Simulation summary

When Hf on the Al site neighboring Hf on the Al site in alpha-Al2O3 (R-3c, No. 167) (charge 0, spin 1, about Ci symmetry, nucleus: Al with 6 O at 1.84 to 1.99 Å, 3.27 Å from the atom with the most spin, mean of 2 alike) is calculated with r²SCAN on HSE06 geometries (remark: the ground state is unsure), the e²qQ/h of ²⁷Al is -2.84 MHz and the Voronoi atomic spin population ρ is 0.005 electrons. When Ca on Al's site next to Ge on Al's site in wurtzite AlN (P63mc) (charge -1, spin 1/2, about C1 symmetry, nucleus: Al with 4 N at 1.88 to 1.90 Å, 5.15 Å from the atom with the most spin) is calculated with r²SCAN on HSE06 geometries (remark: this charge is never the stable one), the e²qQ/h of ²⁷Al is 1.85 MHz and the Voronoi atomic spin population ρ is 0.004 electrons.